First-principles data

Calculations on the (10-10) surface of Cd3S2Se (space group P63mc) (10.9 Å film) with HSE12s yield a calculated band gap of 2.20 eV. With DFT-LDA, we obtain for a sheet of SbSe2 (space group P-3m1) (1 layer) a calculated band gap of 0.00 eV. Calculations on V_Zr^× (11-fold site) in Bi2 Sn1 Zr6 (space group P31m) (supercell size: 27 atoms) with DFT (PBEsol) yield a density of states within about 0.4 eV of the Fermi level of 0.613 states/eV per atom. With BEEF-vdW, we obtain for Ag2 Be1 S4 Sn1 (space group I-4) a volume of 22.1 Å³ per atom. Calculations on a (100)-oriented surface of Fe1 Ru2 V5 (space group I4/mmm) (film thickness 10.3 Å) with DFT (PBEsol) yield a density of states within about 0.2 eV of the Fermi level of 0.993 states/eV per atom. With MACE-MPA-0 (machine-learned potential), we obtain for a (110)-oriented surface of Ni4 Pt1 Sc5 (space group P4/mmm) (film thickness 8.9 Å) a surface energy of 1.09 J/m². With AM05, we obtain for a neutral O vacancy (next to 2 Cu and 1 Ru) in RuCuO4 (space group Pnc2) (24-atom cell) a density of states within about 0.4 eV of the Fermi level of 0.624 states/eV per atom. Calculations on a neutral S-on-Cl antisite (next to 2 Gd) in Gd2SCl4 (space group C2/c) (28-atom cell, from the pure elements) with TM (remark: doubtful: it includes the strain energy of another functional's geometry) yield a formation energy of 2.62 eV. With r2SCAN+D3(BJ), we obtain for V_Hf^× in Hf1 S4 Sn1 (space group C2/m) (36-atom cell, chemical potentials of the pure elements) a formation energy of 7.75 eV. With HSE06 hybrid DFT, we obtain for a (010) surface slab of La1 P1 Te1 (around 8 Å in thickness, indices relative to the ordered structure's axes, outermost Te exchanged for S) a calculated band gap of 0.41 eV. Calculations on a neutral La vacancy in RbK2LaBr6 (space group R3) (40-atom cell) with DFT (PBEsol) yield a net spin moment of the cell of 3 μB and a largest spin moment on one atom of 0.425 μB. With PET-OMAD-S+D3(BJ) (machine-learned potential), we obtain for H2 Sr2 Te1 (space group I4/mmm) a shear modulus (Hill average) of 40.42 GPa, a Young's modulus (Hill average) of 90.79 GPa, an elastic constant C11 of 144.1 GPa, an elastic constant C12 of -8.11 GPa, an elastic constant C13 of -9.95 GPa and an elastic constant C33 of 129.7 GPa. With rMS-RPBEl, we obtain for a (101)-oriented surface of Mo1 Ta4 (space group I4/mmm) (film thickness 9.5 Å) a work function of 3.52 eV. With PET-OMat-S (machine-learned potential), we obtain for Mg2Pd3Sn2 (space group R3m) a shear modulus (Hill average) of 35.02 GPa, a Young's modulus (Hill average) of 92.86 GPa, an elastic constant C11 of 143.0 GPa, an elastic constant C12 of 75.24 GPa, an elastic constant C13 of 54.49 GPa and an elastic constant C33 of 146.6 GPa. With DFT (PBEsol), we obtain for Ag2 Ca1 Ge2 (space group Fmmm) a calculated band gap of 0.00 eV. Calculations on a (0001) film of Ru4Co (about 11 Å thick ({111} on the underlying cubic axes), with Cu for the outermost Ru) with HISS (remark: doubtful) yield a net magnetic moment of 1.00 μB per atom. Calculations on a (11-20) surface slab of Co3 Pt1 Rh1 (thickness of about 8 Å, with substitution of the outermost Rh by Ni) with HISS yield a calculated band gap of 0.00 eV. Calculations on Sr_La in Fe1 La2 Li1 O6 (space group R-3) (substituted fraction x = 1/8) with PBEsol+DMFT (remark: not the ground state) yield a largest lasting moment of a d shell in the paramagnet of 2.782 μB and a largest instantaneous moment of a d shell of 3.063 μB. Calculations on Ga2 P1 Sb1 (space group C2/m) with r2SCAN meta-GGA (remark: doubtful: the k-mesh, or the interpolation on it, may be too coarse) yield a lattice constant a of 6.400 Å and a lattice constant b of 3.730 Å. With DFT (PBEsol), we obtain for a neutral H interstitial in La2PdGe2 (space group C2/m) (30-atom cell) a density of states within about 0.4 eV of the Fermi level of 0.601 states/eV per atom. With r2SCAN meta-GGA, we obtain for a (110)-oriented surface of barium holmium tantalate (space group Fm-3m) (film thickness 5.9 Å) a largest spin moment on one atom of 3.884 μB. With r2SCAN meta-GGA, we obtain for AgSeF5 (space group Cc) a bulk modulus of 17 GPa. With DFT (PBEsol), we obtain for Cd3 Mg1 S1 Te3 (space group P3m1) a formation energy of -0.57 eV per atom. Calculations on Co1 Hf1 Ru1 Sc1 (space group F-43m) with DFT (PBEsol) (remark: without LO-TO splitting) yield a highest zone-center phonon frequency of 254 cm⁻¹.